DFT results

clean TiN(100), reaction RuCp2 → C10H9Ru* + H* (by C-H scission, with the H going to the surface's N; RuCp2 = bis(cyclopentadienyl)ruthenium) at a full inhibitor layer of bis(dimethylamino)dimethylsilane (bound by SiMe2(NMe2)2 → SiC4H12N* + C2H6N*; 1.1 per nm²), less one molecule per cell,, 1.78 nm² surface unit cell, gas-phase pressure of 10 Pa by transition-state theory on optB88-vdW//r2SCAN+rVV10 (remark: not checked against measurements; with estimated vibrations) → base-10 logarithm of the unimolecular rate constant from the adsorbed state in s⁻¹ at 250 °C 4.5
an extra Li atom in organosilicate glass (SiCOH) with one methyl group to each Si, charge +1, mean over cells by RPA on r2SCAN's orbitals (remark: not checked against measurements; the glass is a bond-switching model; from 1 of 3 cells) → migration-barrier difference from r2SCAN for moving 10 Å out of the lowest-energy site 0.00 eV
clean Pt(111) surface, Mo atom (in Cl2MoO; bonded to O and 2 Cl, and to 3 Pt of the surface) of the adsorbed product of the step MoO2Cl2 → MoOCl2* + O*, surface coverage 0.94 nm⁻² by PBEsol ΔSCF on r2SCAN+rVV10 geometries (remark: not checked against measurements; the program warned about the relaxation's electronic state; the product may have lower forms; less sure for a transition metal in a compound) → Mo 3d5/2 CLS (reference: Mo bonded to 2 O and 2 Cl in MoO2Cl2 gas, adsorbate-free surface WF added) -3.92 eV
Ti(N(CH3)2)Cp adsorbed on Si-terminated C54-TiSi2(111) by rev-vdW-DF2 → smallest bond length between Ti of the adsorbate and Si of the surface 2.59 Å, shortest adsorbate-surface Ti-Ti bond length 3.02 Å, smallest bond length between N of the adsorbate and Si of the surface 1.90 Å, titanium–nitrogen bond length in the adsorbate 2.25 Å, carbon–nitrogen bond length in the adsorbate 1.48 Å, largest Ti-C bond length inside the adsorbate 2.40 Å
InSb (F-43m, cubic), slip by 1/2[1-10] on (111), slip between the closely spaced atomic planes (glide set) by LDA on r2SCAN geometries (remark: not checked against measurements) → γ_us (normal and lateral relaxation) 942 mJ/m²
underdense amorphous InGaZnO4 of density 4.75 g/cm³, Zn atom (with a share of the trapped electrons; neighbours O at 1.87 and 1.95 Å; nearest metal Ga at 2.51 Å; 1.34 Å from the defect) at an O vacancy (charge 0; the missing O was bonded to 2 Ga and 1 Zn; nearest metals Zn at 1.3 Å, Ga at 1.6 Å, Ga at 1.7 Å, Ga at 3.5 Å and In at 3.8 Å) by r2SCAN meta-GGA (remark: not checked against measurements; a learned potential made the glass; with the core hole its sign may differ) → initial-state Zn 1s binding energy relative to the average for zinc in the defect-free film 1.27 eV, initial-state Zn 1s core-level binding energy shift relative to the same atom in the defect-free structure 1.08 eV
O-vacancy defect near the interface of an amorphous Al2O3 film on amorphous InGaZn4O7, distance to interface 1 = 1.0 Å, in a-InGaZn4O7, nearest neighbors 1 × Al, 2 × Ga, 1 × Zn by HISS (remark: one site in one model; the glass itself may hold the carrier; not converged with the cell's size; a lower structure may be missing; the same calculation in HSE06 missed its lab check) → E_t − E_v (+2/0), a-InGaZn4O7 3.02 eV
monoclinic ZrO2 (P21/c, monoclinic), interstitial H (H_{i}), minimum-energy configuration at every charge state by DD-r2SCAN (remark: not checked against measurements) → (+/−) charge transition level above the VBM 4.41 eV, dε(+1/-1)/dP, referenced to the VBM 16 meV/GPa, d[E_C − ε(+1/-1)]/dP -15 meV/GPa
Cl-Si(100) surface (2×1, 1 Cl on each dimer atom), etch step (*Si)2(*SiCl)SiCl + HCl(g) → (*Si)2SiCl2 + *SiHCl (HCl breaking the Si-Si dimer bond; biaxially strained by -2%), 1.14 nm² supercell by r2SCAN+rVV10 (remark: its k-points omit Γ, so the gap may be too wide) → slab valence band maximum (VBM) including surface states, relative to vacuum, before reaction -6.03 eV, lowest unoccupied level of the slab relative to the vacuum level before reaction -4.59 eV
gas-phase dissociative ionization e⁻ + Si(allyl)(OMe)3 → Si(allyl)(OMe)2 + OCH3⁺ (rearranged) + 2 e⁻ by r2SCAN-D4//ωB97X-D3(BJ) (remark: not checked against measurements) → thermodynamic energy threshold E_thr at 0 K 12.10 eV
HNEt2 adsorbed on amorphous SiO2 with 4.1 OH per nm², coverage 0.69 per nm², intact by r2SCAN+rVV10 (remark: one small patch, and a learned potential made the glass; the surface is metastable, as it has a lower form; at best metastable, as a reacted form is lower in r2SCAN+rVV10) → closest H···N hydrogen-bonding contact, surface O-H as donor 1.52 Å, largest C-N bond length change upon adsorption 0.023 Å, largest C-H bond length change upon adsorption -0.014 Å
clean Cu(111) surface, reaction Hf(NMe2)4 → Hf(NMe2)3* + NMe2* (Hf(NMe2)4 = tetrakis(dimethylamido)hafnium) at a full inhibitor layer of iodoethane (bound by EtI → C2H5* + I*; 2.7 per nm²), less one molecule per cell,, 1.48 nm² surface unit cell by rev-vdW-DF2//r2SCAN+rVV10 (remark: not checked against measurements; the inhibitors move aside, over an unknown barrier) → TS energy relative to separated reactants 0.45 eV, surface reaction barrier starting from the adsorbed state 1.36 eV, adsorbed-product state energy with respect to the isolated reactants 0.39 eV
reaction of surface-bound Mo(NH2)F2 with one hydrogen adatom that leaves Mo(NH2)F and HF adsorbed on the Mo/N-terminated (001) face of beta-phase Mo2N by r2SCAN+rVV10//rev-vdW-DF2 (remark: this method puts whole depositions too far uphill) → reaction energy with each species adsorbed separately 1.61 eV
polar orthorhombic (Pca21) ZrO2 with Lu on 3.12% of the cation sites and Ta on 3.12% of the cation sites, zero pressure, single Zr30LuTaO64 SQS realization, uniform (no nucleation or domain walls) switching via Pbcm with through-plane O displacement past the cations by r2SCAN+rVV10 (remark: not checked against measurements) → ferroelectric switching barrier 131.1 meV per formula unit, energy of the switched state relative to the initial state, with the dopant sites unchanged 0.0 meV per formula unit, c-axis spontaneous polarization, half the polarization change on switching 66.6 μC/cm²
atom of sulfur in place of silicon at the coherent boundary between the (001) face of C54 TiSi2 and the O-terminated (0001) face of α-quartz SiO2, substituting on the most open Si site, one solute atom per 0.59 nm², matched at 1:1 surface cells, rotated by 0.1°, SiO2 strained by -2.9% and -3.4%, with a the shortest axis and c the longest by r2SCAN meta-GGA (remark: not checked against measurements; an idealized interface, with no sites tried inside the SiO2) → energy change on moving the solute from a substitutional site in bulk TiSi2 to the segregation site -0.85 eV
wurtzite ZnO, Ni at the Zn position (Ni_{Zn}), charge +1, spin 3/2, about C3v symmetry, nucleus: O with 4 Zn at 1.96 to 2.00 Å, 3.22 Å from the atom with the most spin by r2SCAN on HSE06 geometries → ¹⁷O quadrupole coupling constant 0.23 MHz, atomic spin population (Voronoi partitioning) -0.002 electrons
monoclinic Ga2O3, interstitial N (N_{i}), M_tot = 2 μ_B at q = +1, M_tot = 1 μ_B at q = 0, metastable state at q = +1 by r2SCAN meta-GGA (remark: from an extrapolated curve; such barriers missed their lab check, and real ones can be far lower) → classical activation energy for electron capture at charge +1, from the CC diagram 0.02 eV
reaction chain-C6* → CCCCC* + C* on Co/Si-terminated CoSi(100), chain-C6: a chain of bare carbon atoms by r2SCAN+rVV10//rev-vdW-DF2 (remark: not checked against measurements; the surface itself rearranges; the slab's lower magnetic state isn't used) → reaction energy with each species adsorbed separately 0.91 eV
reaction C6H6* → cyclo[CCHCHCHCHCH]* + H* on Si-terminated tetragonal MoSi2(112) precovered with 16.9 Si per nm², 1.24 nm² surface supercell by RPBE//rev-vdW-DF2 (remark: the surface itself rearranges; the layer rearranges into a lower form than its reference; the layer has a lower arrangement that the search missed; counts from the reactant's rearranged layer; the top may be too high, as its layer is in a higher form than the reactant's; the reactant is unbound in this method, so this means little) → activation barrier relative to the adsorbed reactant 1.82 eV
a regular Si-Si bond near the interface of nitrided SiO2 on Si(001), 1.2 Å into the Si from interface 1, total charge +1, reaction: Si-H-Si → Si-Si + H on a nearby anion by HISS + transition-state theory with a kT/h prefactor (remark: one path at one site in one model; not checked against measurements) → log10 k_f (k_f in s⁻¹, ZPE-corrected) at 125 °C -15.7, log10 k_f (k_f in s⁻¹, ZPE-corrected) at 400 °C -3.8, base-10 logarithm of the reverse rate constant (s⁻¹) including zero-point energy at 125 °C -8.6, base-10 logarithm of the reverse rate constant (s⁻¹) including zero-point energy at 400 °C 0.4
β-ZrF4(100), reaction Zr(NMe2)* + 3 F* → Zr vacancy + ZrF3(NMe2)(g) at a top Zr atom (originally bonded to 6 F), 1.54 nm² cell by ωB97M-V//r2SCAN+rVV10 (remark: not checked against measurements) → E_des of the etch product 3.97 eV
amorphous In-Ga-Zn oxide (In:Ga:Zn = 1:1:2), In atom (bonded to 5 O; 2.77 Å from the defect) at interstitial H (charge +1; as a hydroxyl; nearest metals Zn at 2.2 Å, Zn at 2.5 Å, In at 2.6 Å, In at 2.8 Å and In at 2.8 Å) by HSE06 on r2SCAN geometries (remark: such values missed their lab check, which had only other elements; a learned potential made the glass) → C_Q (e²qQ/h) of ¹¹⁵In -304 MHz
hydrogen-terminated Si(001)-2×1 surface, reaction Ge (second layer) + Si (top layer) → Ge (top layer) + Si (second layer) (direct exchange between the top two layers; the two bonded atoms swap places directly, with no adatom or vacancy to help), surface cell area 2.36 nm² by transition-state theory on r2SCAN+rVV10 (remark: not checked against measurements; a bare dimer is flat rather than buckled in some state; a higher saddle may lie on the way) → log k (base 10, s⁻¹), 400 °C -12.1, log k (base 10, s⁻¹), 600 °C -6.0, log k (base 10, s⁻¹), 800 °C -2.1, log k (base 10, s⁻¹), 1000 °C 0.5
θ-Al2O3, F–H complex (F_{O}–H_{i}), charge 0, at a 3-fold site of O, C1 symmetry, local vibrational mode: the 3rd highest of 3, a bend or wag of H across its bonds to Al and Al by RPBE at r2SCAN's lattice → ω_harm 1172 cm⁻¹
amorphous In-Ga-Zn oxide (In:Ga:Zn = 1:3:6), O atom (neighbours Ga at 1.82 Å (which has 4 O), Zn at 2.00 Å (5 O), In at 2.19 Å (5 O); 2.64 Å from the defect) at an O vacancy (charge +1; the missing O was bonded to 1 Ga and 2 Zn; nearest metals Zn at 1.7 Å, Ga at 1.7 Å, Zn at 2.3 Å, Zn at 2.6 Å and Ga at 3.3 Å) by r2SCAN meta-GGA (remark: not checked against measurements; a learned potential made the glass; this form is never the stable one in HSE06) → ¹⁷O a_iso -29.9 MHz, principal value of A(¹⁷O) with the smallest magnitude -20.2 MHz, intermediate-magnitude principal value of the ¹⁷O hyperfine tensor -20.3 MHz, principal ¹⁷O hyperfine coupling constant of largest magnitude -49.3 MHz
precursor complex for gas-phase conversion of HfCl4 and Si(NH2)4 into Hf(NH2)Cl3 and SiCl(NH2)3, singlet; second reactant: a molecular model of an amino group; surface modeled: silicon nitride by PBE0-D3(BJ)//ωB97X-D3(BJ) (remark: not checked against measurements) → enthalpy relative to the separated reactants at 298 K -155.6 kJ/mol
F⁻ production by DEA to gas-phase NbF2Cl3 with NbFCl3 as the neutral fragment by PBE0-D3(BJ)//ωB97X-D3(BJ) (remark: not checked against measurements) → thermodynamic energy threshold E_thr at 0 K 1.40 eV
interstitially incorporated Na in amorphous TiSi, seeded in the largest open-volume sites and relaxed, site-averaged by r2SCAN meta-GGA (remark: this method missed its lab check; a learned potential made the glass; single hops understate the barrier to diffusion) → lowest single-hop migration barrier 1.60 eV, formation energy of the saddle-point configuration of the lowest-barrier hop, with μ_Na = E(bulk Na) 3.38 eV
amorphous HfO2 with 6.7 OH per nm², reaction [C6H5N]H* + Hf(OtBu)4 → [C6H5N]Hf(OtBu)3* + tBuOH (Hf(OtBu)4 = tetrakis(tert-butoxo)hafnium) at a full inhibitor layer of aniline (bound by aniline + OH* → C6H6N* + H2O; 4.2 per nm²), 1.19 nm² cell, gas at 10 Pa by transition-state theory on ωB97M-V//r2SCAN+rVV10 (remark: not checked against measurements; crowded by its periodic images; from a constrained structure, not a true saddle; one patch of a glass that a learned potential made; the products lie above the transition state; with estimated vibrations) → log10 of the net rate per site in s⁻¹ at 150 °C, ignoring competing reactions -25.4, log10 of the net rate per site in s⁻¹ at 250 °C, ignoring competing reactions -22.1, log10 of the net rate per site in s⁻¹ at 350 °C, ignoring competing reactions -19.9
carbon-doped oxide (SiCOH) with two CH3 for every three Si (amorphous Si27C18O45H54 model), reaction Si-O + HCl → Si-Cl + H-O of one molecule with one Si-O bond, arithmetic mean across 3 typical bonds by r2SCAN on r2SCAN+rVV10 geometries (remark: barely checked against measurements; the glass is a bond-switching model; probably about 0.2 eV too low, to judge by coupled cluster on molecules) → transition-state energy relative to the gas-phase molecule and pristine glass 1.52 eV, activation energy E_a from the lowest-energy pre-reaction state at the bond 1.70 eV
clean Ru(0001) surface, tricarbonyl(trimethylenemethane)ruthenium adsorbed on a full inhibitor layer of butylamine (bound by BuNH2 → C4H10N* + ½ H2; 2.5 per nm²), 1.57 nm² surface unit cell by r2SCAN+rVV10 (remark: not checked against measurements; it binds more strongly between the inhibitors) → molecular E_ads, negative for exothermic adsorption -0.63 eV
amorphous indium gallium zinc oxide with an atomic ratio of In:Ga:Zn = 3:1:1, O atom (bonded to 2 In and 2 Ga; to 2 In and 1 Ga without the defect; 3.69 Å from the defect) at an O vacancy holding two H (charge 0; as two H on metals; the missing O was bonded to 1 In and 3 Zn; nearest metals Zn at 1.9 Å, Zn at 2.1 Å, In at 2.1 Å, Zn at 2.8 Å and Zn at 3.3 Å) by LAK on r2SCAN geometries (remark: such values missed their lab check; a learned potential made the glass) → ¹⁷O quadrupolar coupling constant C_Q 2.46 MHz